| formula | space group | case | functional | result |
|---|---|---|---|---|
| Ba2ZnSeO6 | Fm-3m, No. 225 | +1.2% uniaxial strain parallel to [001] | HSE | theoretical band gap Eg 1.37 eV |
| C8H6CrS4 | P-1, No. 2 | - | r²SCAN | CBM effective mass 1.79 m₀ |